Calculated properties

We ran DFT (r2SCAN) on AgTlTe in Pnma and found that its directionally averaged hole effective mass (harmonic mean) is 0.572 m_e, its Hill shear modulus is 11.58 GPa, its E_VRH is 31.61 GPa, its ν (Hill average) is 0.365 and its v_L (polycrystal) is 2.524 km s⁻¹.
We ran PET-OMat-S (machine-learned potential) on WNi₂Cu in Fm3̄m and found that its mean atomic volume is 12 A^3/atom.
We ran PET-OMAD-S (machine-learned potential) on L12 Pt₃Ag (remark: without LO-TO splitting) and found that its highest Γ-point phonon frequency is 203 cm⁻¹.
We ran r2SCAN+D3(BJ) on VOCl in Pmmn (-2.4% biaxial strain in the (001) plane, other dimensions held) and found that its magnetic moment per atom is 0.7 μ_B/atom.
We ran DFT (r2SCAN) on CdMn₃Se₄ in P3m1 ((0001) plane strained biaxially by +2.4%) and found that its computed band gap E_g is 0.9 eV.
We ran GW (G₀W₀@PBE) on cubic CaTiO3 in Pm-3m and found that its computed band gap E_g is 3.4 eV. In experiments on CaTiO3 (Pnma), the band gap is 3.4 eV.
When FeNiB2 in Amm2 (+2.4% uniaxial strain along [010], other dimensions held) is calculated with DFT-PBE, the magnetic moment per atom is 0.3 μ_B/atom.
We ran DFT (r2SCAN) on LuNbO₄ in P4̄m2 and found that its lowest zone-center optical phonon frequency (negative if imaginary) is -189.2 cm⁻¹.